{"formula": "monoclinic (P21/c) ZrO2 with Sc on 18.8% of the cation sites and compensating vacancies on 4.69% of the O sites", "case": "stress-free, one quasi-random Zr26Sc6O61 cell", "xc": "r2SCAN", "remark": "not checked against measurements; a more distorted form of the stress-free polar phase is lower", "energy difference from the polar Pca2_1 phase, E − E(Pca2_1) [meV per formula unit]": -67.7}
{"formula": "P42/nmc tetragonal HfO2 containing 6.25% titanium on the metal sites", "case": "relaxed lattice parameters and positions (zero stress), one Hf30Ti2O64 SQS, no configurational averaging", "xc": "r2SCAN", "remark": "the same calculation in r2SCAN+rVV10 missed its lab check", "energy difference from the polar Pca2_1 phase, E − E(Pca2_1) [meV per formula unit]": 59.0}